When Rb2LiCdBr5 in #36 is calculated with r2SCAN+rVV10, the NN Li–Br separation is 2.43 Å, the NN Cd–Br separation is 2.67 Å and the NN Rb–Br separation is 3.31 Å.
We ran r²SCAN on Ca2B5O9Cl·H2O in Cc and found that its NN H–O separation is 0.96 Å, its NN B–O separation is 1.35 Å, its NN H–Cl separation is 2.27 Å and its NN Ca–O separation is 2.37 Å.
We ran r²SCAN on Hf3C2 in #70 and found that its NN Hf–C separation is 2.24 Å.
We ran r²SCAN on Ca2Al3O6F in #2 and found that its NN Al–O separation is 1.73 Å, its NN Ca–F separation is 2.29 Å and its NN Ca–O separation is 2.34 Å.
When CuH10As4O16 in #2 is calculated with r2SCAN+U+rVV10, the NN H–O separation is 0.98 Å, the NN As–O separation is 1.66 Å and the NN Cu–O separation is 1.93 Å.
When Ag3IrBr8 in R-3m is calculated with r2SCAN+rVV10, the NN Ir–Br separation is 2.48 Å and the NN Ag–Br separation is 2.66 Å.
We ran r²SCAN on CoNi4Al5 in #123 and found that its NN Co–Al separation is 2.45 Å and its NN Ni–Al separation is 2.47 Å.
We ran r²SCAN on Ca3Al2(SO4)(OH)2F8·2H2O in C2/c and found that its NN H–O separation is 0.97 Å, its NN S–O separation is 1.47 Å, its NN Al–F separation is 1.77 Å and its NN Ca–F separation is 2.26 Å.
When NbRhPtZn in #119 is calculated with r²SCAN, the NN Nb–Pt separation is 2.74 Å, the NN Nb–Rh separation is 2.74 Å and the NN Rh–Zn separation is 2.74 Å.
We ran r2SCAN+rVV10 on Cs4CuAgAs2 in #12 and found that its NN Cu–As separation is 2.32 Å, its NN Ag–As separation is 2.52 Å and its NN Cs–Ag separation is 3.66 Å.
We ran r²SCAN on Mo3PdN in #65 and found that its NN Mo–N separation is 2.05 Å and its Pd–Pd nearest-neighbor distance is 2.80 Å.
We ran r²SCAN on Pt9CuSn2 in #123 and found that its NN Pt–Cu separation is 2.73 Å, its Pt–Pt nearest-neighbor distance is 2.73 Å and its NN Pt–Sn separation is 2.81 Å.
When Rb3CeY3Se8 in #166 is calculated with r2SCAN+rVV10, the NN Ce–Se separation is 2.87 Å, the NN Y–Se separation is 2.87 Å and the NN Rb–Se separation is 3.42 Å.
We ran r²SCAN on Cs2Cd3ScF12 in R-3m and found that its NN Sc–F separation is 2.01 Å, its NN Cd–F separation is 2.15 Å and its NN Cs–F separation is 3.23 Å.
When RbHfF5 in #64 is calculated with r²SCAN, the NN Hf–F separation is 2.00 Å and the NN Rb–F separation is 2.78 Å.
When Ra3CoTa2O9 in #164 is calculated with r2SCAN+U, the NN Ta–O separation is 1.93 Å, the NN Co–O separation is 2.18 Å and the NN Ra–O separation is 2.92 Å.